First-principles data

At the r2SCAN level, SrTiIr (P4/nmm) shows a ΔEf of -0.58 eV per atom.
At the r2SCAN+rVV10 level, Sr8ON4 (F-43m) shows a ΔEf of -1.02 eV per atom.